First-principles data

| crystal | space group | case | method | γ_surf [J/m²] |
|---|---|---|---|---|
| GeSiCSn(11-20) | No. 156 | slab thickness = 7.5 Å | PBE | 0.78 |